{"compound": "β-Ga2O3", "system": "N–S defect pair (N_O–S_O), charge 0, spin 1/2, on the O site with 3 Ga at a mean 1.91 Å and the O site with 3 Ga at a mean 1.87 Å, about C1 symmetry, nucleus: Ga with 1 N at 1.94 Å and 5 O at 1.95 to 2.14 Å, 1.94 Å from the atom with the most spin", "method": "PBEsol on HSE06 geometries", "remark": "this charge is never the stable one", "e²qQ/h for ⁶⁹Ga [MHz]": -27.4, "spin density integrated over the atom's Voronoi cell [electrons]": -0.003}
{"compound": "α-cristobalite SiO2(101) at a hydroxyl coverage of 4.9 nm⁻² (one OH per silanol Si)", "system": "reaction O-SiH2(NEt2)* + H2O2 → O-SiH2(OOH)* + HNEt2 (co-reactant's ligand exchange; following O-H* + SiH2(NEt2)2 → O-SiH2(NEt2)* + HNEt2; the grafted Si is bonded to one O of the surface), 1.63 nm² cell", "method": "transition-state theory on r2SCAN+rVV10", "remark": "this method missed its lab check on barriers; other bonds change too", "log10 of the gas-surface reaction rate per available site (s⁻¹) at a reactant partial pressure of 1 Torr and 200 °C": 4.7, "log10 of the gas-surface reaction rate per available site (s⁻¹) at a reactant partial pressure of 1 Torr and 300 °C": 4.2, "log10 of the gas-surface reaction rate per available site (s⁻¹) at a reactant partial pressure of 1 Torr and 400 °C": 3.8, "log10 surface reaction rate constant (s⁻¹, from the adsorbed state, 100 °C)": 9.2, "log10 surface reaction rate constant (s⁻¹, from the adsorbed state, 200 °C)": 9.9, "log10 surface reaction rate constant (s⁻¹, from the adsorbed state, 300 °C)": 10.4}
{"compound": "cubic BN", "system": "Mg–Mg defect pair (Mg_B–Mg_B), charge -1, spin 1/2, about C2v symmetry, nucleus: N with 4 B at 1.54 to 1.58 Å, 2.37 Å from the atom with the most spin, mean of 4 alike", "method": "r2SCAN on HSE06 geometries", "CQ(¹⁴N) [MHz]": 0.42, "spin density integrated over the atom's Voronoi cell [electrons]": 0.035}
{"compound": "OH/NH-terminated β-Si3N4(0001) (6.0 OH/nm², 6.0 NH/nm²)", "system": "etch step (*N)2Si(OH)2 + H2O(g) → (*N)Si(OH)3 + *NH (H2O breaking the Si-N back bond; once the site has reacted with 1 H2O; the site also has a dative bond to *NH2), 1.50 nm² cell", "method": "HSE06-D3(BJ)//r2SCAN+rVV10 with a ωB97M-V cluster correction", "remark": "r2SCAN+rVV10 missed its lab check on barriers; a higher saddle may lie on the way; includes the relief of any strain from the step before; the surface is metastable, as it has a lower form", "ΔE‡ relative to the adsorbed reactants [eV]": 1.29, "barrier height relative to the separated reactants [eV]": 0.58}
{"compound": "TaN", "space_group": "Fm-3m", "system": "freestanding (110) thin film (t = 1.09 nm), 7 atomic layers", "method": "r²SCAN", "remark": "magnetic here, unlike the bulk, perhaps spuriously", "relaxed interlayer distance between layers 1 and 2 from the top [angstrom]": 1.409, "relaxed interlayer distance between layers 2 and 3 from the top [angstrom]": 1.583, "relaxed interlayer distance between layers 3 and 4 from the top [angstrom]": 1.542}
{"compound": "hydroxylated monoclinic HfO2(-111), with 2.3 terminal OH and 2.3 bridging OH per nm²", "system": "reaction O-H* + O-Mg(OH)* → (O)2Mg* + H2O (condensation; following O-H* + MgCp2 → O-Mg(C5H5)* + CpH and then O-Mg(C5H5)* + H2O → O-Mg(OH)* + CpH; the grafted Mg is bonded to two O and one OH of the surface), 1.31 nm² cell", "method": "HSE06-D3(BJ)//r2SCAN+rVV10", "remark": "not checked against measurements", "reaction energy to the separated products [eV]": 2.67, "energy of reaction to the adsorbed products, without desorption [eV]": 1.40, "desorption energy of the gaseous byproduct [eV]": 1.27}
{"compound": "bare Cu2O(111)", "system": "surface Cu atom (bonded to O, and to O of the adsorbate; 0.6 Å below the adsorbate-free surface's top heavy atom) beside intact adsorbed acetic acid, coverage 0.81 per nm²", "method": "r2SCAN on r2SCAN+rVV10 geometries", "remark": "another termination may be more stable; the surface is metastable, as it has a lower form; includes a rearrangement of the slab", "ground-state Bader charge of Cu [e]": 0.59, "Cu Bader charge (core-hole state, incl. hole charge) [e]": 1.16}
{"compound": "α-Al2O3", "space_group": "R-3c", "system": "Zn–H defect pair (Zn_Al–H_i), charge +2, spin 1, about C1 symmetry, nucleus: Zn with 3 O at 1.86 to 1.89 Å, part of the defect, 3.12 Å from the atom with the most spin", "method": "DD-PBE0 on HSE06 geometries", "remark": "the isotropic part lacks core polarization", "isotropic part of the zinc-67 hyperfine coupling [MHz]": -0.30, "⁶⁷Zn anisotropic hyperfine constant b (A∥ = a + 2b) [MHz]": 0.10}
{"compound": "amorphous Ga-Zn mixed oxide with a molar Ga-to-Zn ratio of 1:1", "system": "O atom (bonded to 4 Zn; 3.21 Å from the defect) at interstitial H (charge -1; as a hydroxyl; nearest metals Zn at 2.5 Å, Zn at 2.6 Å, Zn at 3.0 Å, Ga at 3.0 Å and Zn at 3.2 Å)", "method": "LAK on r2SCAN geometries", "remark": "such values missed their lab check; a learned potential made the glass; metals trap two of the electrons", "nuclear quadrupole coupling constant C_Q of ¹⁷O [MHz]": -1.81}
{"compound": "the reaction CHC(O)CHCO* + O* → CC(O)CHCO* + OH* on Rh(100)", "method": "harmonic transition-state theory on optB88-vdW//rev-vdW-DF2", "remark": "the same calculation in rev-vdW-DF2 missed its lab check on barriers", "log10 of the site-normalized forward rate constant in s⁻¹ at unit coverages, 200 °C": 2.9, "log10 of the site-normalized forward rate constant in s⁻¹ at unit coverages, 300 °C": 4.6, "log10 of the site-normalized forward rate constant in s⁻¹ at unit coverages, 400 °C": 5.8, "lg(k_rev/s⁻¹) at 300 °C, site-normalised, unit coverages": 4.4}
{"compound": "a single Mg adatom at an A step (with a square microfacet) of Ru(0001)", "method": "GGA-PBEsol", "remark": "the same calculation in r2SCAN+rVV10 missed its lab check on metal adatoms", "E_ads(step foot) relative to the gas-phase atom (negative = exothermic) [eV]": -3.292}
{"compound": "two-Si-backed N dangling-bond trap near the Si2N2O-on-Si(001) interface", "system": "4.7 Å into the amorphous Si2N2O from interface 2, total charge 0, reaction: N• + H2 → N-H + H", "method": "HISS", "remark": "one path at one site in one model; the released atom ends up bonded, not free; r2SCAN's zero-point terms may not suit the hybrids; not checked against measurements", "energy at the top of the minimum-energy path relative to the unreacted neutral dangling bond and isolated H2 [eV]": 0.76}
{"compound": "cubic InP", "space_group": "F-43m", "system": "Au atom occupying an In lattice site (Au_In), charge +1, spin 3/2, about Td symmetry, nucleus: P with 4 In at 2.56 to 2.57 Å, 6.42 Å from the atom with the most spin, mean of 12 alike", "method": "DD-PBE0 on HSE06 geometries", "remark": "the ground state is unsure", "spin density integrated over the atom's Voronoi cell [electrons]": 0.038}
{"compound": "cubic GaAs", "system": "Mg–N defect pair (Mg_Ga–N_As), charge -1, C3v symmetry, atom: the defect's Mg, with 1 N and 3 As as neighbours", "method": "r²SCAN", "highest single-atom vibrational wavenumber with all other atoms frozen [cm^-1]": 307, "second-highest vibrational wavenumber from the single-atom partial Hessian (all other atoms frozen) [cm^-1]": 253, "single-atom vibrational frequency in the softest direction with all other atoms frozen [cm^-1]": 252}
{"compound": "zincblende SiGe", "system": "Mn atom occupying a Si lattice site (Mn_Si), an ordered alloy, charge 0, spin 3/2, about C3v symmetry, nucleus: Ge with 3 Si at 2.37 to 2.40 Å and 1 Mn at 2.51 Å, 2.51 Å from the atom with the most spin, mean of 3 alike", "method": "PBEsol on HSE06 geometries", "remark": "may be spin-contaminated; sensitive to the k-mesh", "spin density integrated over the atom's Voronoi cell [electrons]": -0.091}
{"compound": "O interstitial near the amorphous HfO2/amorphous InGa3Zn2O8 interface", "system": "1.0 Å into the amorphous InGa3Zn2O8 from interface 2, bonded to 1 Hf + 1 In + 2 O at charge +2, bonded to 2 Hf + 1 In at charge -2", "method": "r²SCAN", "remark": "one site in one model; the glass itself may hold the carrier; the defect moves or rebonds away from this site; not converged with the cell's size; the same calculation in HSE06 missed its lab check", "(0/-2) charge transition level above the VBM of amorphous InGa3Zn2O8 [eV]": 1.20}
{"compound": "3C-SiC", "system": "Ru atom occupying a Si lattice site (Ru_Si), net spin 1 μB at charge +1 and 0 μB at charge 0", "method": "r²SCAN", "ΔQ (+1/0) [amu^½ Å]": 0.45, "largest single-atom relaxation between charge states +1 and 0 [angstrom]": 0.03}
{"compound": "Cl_i defect in amorphous In-Zn oxide, cation ratio In:Zn = 1:3", "system": "at a site where it rests at charge -1 as a chloride ion, with Cl bonded to Zn at 2.36 Å, Zn at 2.67 Å, Zn at 2.71 Å, Zn at 2.77 Å, Fermi level at the conduction band minimum, against ½Cl2", "method": "HISS", "remark": "a learned potential made the glass; not checked against measurements; one site in one model; a lower form exists; includes a lasting rearrangement of the glass", "defect formation energy, q = -1 [eV]": -0.86}
{"compound": "gaseous LaH(NEtMe)2", "system": "name: bis(ethylmethylamido)hydridolanthanum", "method": "binary-encounter-Bethe (BEB) theory on Hartree-Fock orbitals with an ωB97M-V threshold", "remark": "not checked against measurements", "electron-impact ionisation rate coefficient for Maxwellian electrons at kT = 2 eV [m³/s]": 1.3e-15, "electron-impact ionisation rate coefficient for Maxwellian electrons at kT = 3 eV [m³/s]": 7.9e-15, "electron-impact ionisation rate coefficient for Maxwellian electrons at kT = 5 eV [m³/s]": 4.2e-14, "electron-impact ionisation rate coefficient for Maxwellian electrons at kT = 10 eV [m³/s]": 2e-13}
{"compound": "HfZrO4", "space_group": "Pc", "system": "W on Hf's site, polar orthorhombic phase, Hf and Zr in alternate (001) planes, charge -1, spin 3/2, about C1 symmetry, nucleus: O with 1 Hf at 2.03 Å and 2 Zr at 2.03 to 2.14 Å, 2.8 Å from the atom with the most spin", "method": "DD-PBE0 on HSE06 geometries", "isotropic part of the ¹⁷O hyperfine tensor [MHz]": -9.97, "anisotropic part b of the ¹⁷O hyperfine interaction (A∥ = a_iso + 2b) [MHz]": -0.99, "spin density integrated over the atom's Voronoi cell [electrons]": 0.040}
{"compound": "(10-10)-oriented AlN whose outermost Al atoms each carry one NH2 and whose outermost N atoms each carry one H", "system": "C atom (in C2H3O2, which has no bond to the surface; bonded to 3 H and C) of reacted acetic acid (split into C2H3O2 (with no bond to the surface) and H (on N)), coverage 1.08 per nm²", "method": "r2SCAN ΔSCF on r2SCAN+rVV10 geometries", "remark": "not checked against measurements; other products may be lower", "chemical shift ΔEb of the carbon 1s binding energy relative to carbon bonded to 3 hydrogen atoms and to carbon in AcOH vapour [eV]": -2.43, "initial-state C 1s binding energy shift with respect to C bound to 3 H and another C in gaseous AcOH [eV]": -1.19, "ΔBE_final-state(C 1s) vs. C bonded to 3 H and C in AcOH(g) [eV]": -1.24}
{"compound": "polar Pca2_1 Hf0.5Zr0.5O2(001) slab between the O faces of two RuO2(100) electrodes shorted together", "system": "8 cation planes thick, ordered alloy, rutile RuO2 strained to fit the film, abrupt single-domain model, polarization counted from cubic fluorite, with 1/2 O added and 1/2 H added for each outermost cation at its top interface, polarized toward the top interface", "method": "TASK on r2SCAN+rVV10 geometries", "remark": "not checked against measurements; sensitive to spin; sensitive to spin in the reference capacitor; the reference film became distorted at an interface", "change in electron barrier height at the top interface relative to the stoichiometric interface [eV]": 1.91}
{"compound": "amorphous InGaZnO4 with 6.9 OH per nm²", "system": "reaction O-H* + ZrCp(NMe2)3 → O-Zr(C5H5)(NMe2)2* + HNMe2 (first ligand exchange), 1.16 nm² cell", "method": "HSE06-D3(BJ)//r2SCAN+rVV10", "remark": "one patch of a glass that a learned potential made", "calculated thin-slab Eg including surface states prior to reaction [eV]": 3.00, "pre-reaction HOMO level of the slab relative to E_vac [eV]": -6.69, "energy of the slab's lowest unoccupied state relative to the vacuum level before reaction [eV]": -3.68, "calculated gap between the highest occupied and lowest unoccupied levels of the thin slab at the transition state (surface states included) [eV]": 2.48, "calculated band gap of the thin slab after the reaction step (surface states included, any gas-phase product removed) [eV]": 2.66, "slab HOMO energy vs. vacuum after reaction (any gas-phase product removed) [eV]": -5.68}
{"compound": "bixbyite In2O3", "space_group": "Ia-3", "system": "As on O's site, charge +3, As relaxed off the site, like an interstitial beside a vacancy", "method": "GGA-PBEsol", "minimum principal value of the onsite force-constant tensor Φii of the arsenic atom [eV/Å²]": 12.6, "intermediate principal on-site spring constant k_mid of arsenic [eV/Å²]": 17.7, "As self-force constant along the stiffest principal axis [eV/Å²]": 21.0}